Computed values

crystal & method & Sn-O distance (new bond in the first product) [Å] & Sn-O Mayer bond order (new bond in the first product) & Hirshfeld charge on the Sn in the first product [e] & H-Cl distance (new bond in the second product) [Å] & H-Cl Mayer bond order (new bond in the second product) \\
\hline
protolytic elimination of HCl from Sn(OH)2Cl2 + H2O to form Sn(OH)3Cl in the gas phase & ωB97X-D3(BJ) & 1.94 & 1.01 & 0.76 & 1.28 & 0.99 \\